{"formula": "non-crystalline SiO2 bearing 4.1 fluorine atoms per nm²", "case": "etch step (*O)SiF3 + NF3(g) → *ONF2 + SiF4(g) (NF3 breaking the last Si-O back bond; once the site has reacted with 2 HF), at the Si that starts bonded to F at 1.56, F at 1.57, F at 1.57 and O at 1.60 Å, whose 1.60 Å bond breaks, 1.45 nm² cell", "xc": "r²SCAN+rVV10", "remark": "one patch of a glass that a learned potential made; one site of one small amorphous model; the surface is metastable, as it has a lower form", "ZPE correction to E_ads (before reaction) [eV]": 0.03, "ZPE(separated products) − ZPE(separated reactants) [eV]": 0.00}
{"formula": "amorphous Ta2O5 with 4.7 OH per nm²", "case": "etch step HCl(g) → Cl (held as an anion, near the surface but with no covalent bond to it) + H (on 1 O) (HCl splitting its H-Cl bond, starting over Ta and O), 1.27 nm² cell", "xc": "r²SCAN+rVV10", "remark": "one patch of a glass that a learned potential made; the surface is metastable, as it has a lower form", "ZPE correction to E_ads (before reaction) [eV]": 0.03, "zero-point vibrational energy (ZPVE) contribution to the reaction energy from isolated reactants to product [eV]": 0.11}
{"formula": "hydroxylated m-ZrO2(-111) (4.5 bridging OH nm⁻²)", "case": "reaction O-H* + Ta(NMe2)5 → O-Ta(NMe2)4* + HNMe2 (first ligand exchange), 1.33 nm² cell", "xc": "r²SCAN+rVV10", "remark": "includes a rearrangement of the surface", "ZPE correction to E_ads (before reaction) [eV]": -0.03}
{"formula": "hydroxylated bixbyite In2O3(111), OH_br density = 3.4 nm⁻² (br = bridging)", "case": "reaction O-H* + Sn(OMe)4 → O-Sn(OMe)3* + MeOH (first ligand exchange), 1.78 nm² cell", "xc": "r²SCAN+rVV10", "ΔZPE_ads before reaction [eV]": 0.06, "change in zero-point energy from the separated reactants to the separated products [eV]": 0.01}
{"formula": "bare Cu(111)", "case": "reaction Pt(MeCp)Me3 → Pt(MeCp)Me2* + Me* (dissociative adsorption), 0.88 nm² cell", "xc": "r²SCAN+rVV10", "ΔZPE_ads before reaction [eV]": -0.04}
{"formula": "chlorinated (0001) surface of α-Al2O3 bearing 5.1 terminal chlorine atoms and 5.1 bridging OH groups per square nanometer", "case": "etch step *AlCl + HF(g) → *AlCl-F + H (on 1 O) (HF splitting its H-F bond), 1.37 nm² cell", "xc": "r²SCAN+rVV10", "ZPE correction to E_ads (before reaction) [eV]": 0.06, "zero-point vibrational energy (ZPVE) contribution to the reaction energy from isolated reactants to product [eV]": 0.12}
{"formula": "adsorbate-free Ru(0001)", "case": "reaction CoCp2 → Co(C5H5)* + C5H5* (dissociative adsorption), 1.01 nm² cell", "xc": "r²SCAN+rVV10", "ΔZPE_ads before reaction [eV]": -0.10, "zero-point correction to ΔE_rxn, from the separated reactants to the product [eV]": -0.06}
{"formula": "H-terminated Ge(110) (one H per surface Ge atom)", "case": "etch step (*Ge)(*GeH)2GeH + I(g) → (*Ge)(*GeH)2Ge• + HI(g) (I• taking H), 1.36 nm² cell", "xc": "r²SCAN+rVV10", "remark": "without the halogen atom's spin-orbit coupling", "ZPE correction to E_ads (before reaction) [eV]": -0.07, "ZPE(separated products) − ZPE(separated reactants) [eV]": -0.06}